DFT results

- Sr8RuIrO12 in R-3: optB88-vdW (remark: doubtful: it includes the strain energy of another functional's geometry) Sr4IrO6–Sr4RuO6 mixing energy (R-3c endmembers as reference) -0.159 meV atom⁻¹